Simulation summary

SCAN predicts that Ba2TiTaO6 [No. 123] (remark: doubtful: it includes the strain energy of another functional's geometry) has a ΔE_f of -3.37 eV/atom.